First-principles data

| crystal | symmetry | system | method | remark | result |
|---|---|---|---|---|---|
| NaNiO2 | Cmcm | spins ferromagnetic | PBEsol | doubtful | b-axis lattice constant 5.314 Å |
| PtTiSi | F-43m | - | r²SCAN | - | volume 17 Å³/atom |
| NiMn₂S₂Se | P3m1 | +2% biaxial strain in the (11-20) plane | PBE | - | net magnetization 1.3 Bohr magnetons per atom |
| MoHf₂N₃ | P-3m1 | - | r²SCAN | - | unit cell dimension a 3.198 Å; c-axis lattice parameter 7.507 Å; volumetric mass density 12.36 g/cm^3; nearest-neighbor distance averaged over all atoms 2.205 Å; minimum first-shell coordination distance d_min of N 2.178 Å; longest N bond length in the first coordination shell 2.283 Å |
| WTaCN | R3m | - | PBEsol | - | density of states within about 0.2 eV of the Fermi energy 0.317 states/eV per atom; avg. Fermi velocity v_F 6.737 10⁵ m/s |
| Ni₃Pd₃Rb₄S₈ | C2 | +2% biaxial strain in the (001) plane, other dimensions held | r2SCAN+rVV10 | - | E_strained − E_unstrained 3.769 meV atom⁻¹; avg. in-plane stress (+ = tension) 1.242 GPa |
| Li₂CaSi₂ | I4/mmm | at 6 GPa | BLYP | - | density of states within about 0.2 eV of the Fermi energy 0.281 states/eV per atom |
| pyrochlore yttrium zirconate | - | - | r²SCAN | - | electron effective mass m* 0.75 mₑ |